Q: What does ωB97M-V//ωB97X-D3(BJ) give for the gas-phase dissociation MeCH=NH⁺ → HCNH⁺ + CH3 (parent molecule: ethanimine) (remark: not checked against measurements)?
A: The energy of dissociation at 0 K is 1.49 eV.